First-principles data

| Compound | Space group | Case | Theory | Remark | Result |
|---|---|---|---|---|---|
| MgAg2SiSe4 | I-42m | +3% uniaxial strain along [001] | r2SCAN+SOC | - | E_strained − E_unstrained 2.336 meV atom⁻¹; applied uniaxial stress (σ > 0 for tension) 1.028 GPa |
| TiPtNiAl | F-43m | - | SCAN | - | theoretical electronic band gap 0.0 eV |
| Ti2MoAl5 | Pmm2 | - | GGA-PBEsol | without LO-TO splitting | highest-frequency Γ mode without LO–TO splitting 369 cm⁻¹ |
| beta-BaHfP2O8 | - | +1.5% isotropic strain within the (0001) plane | HSE | - | theoretical electronic band gap 6.0 eV |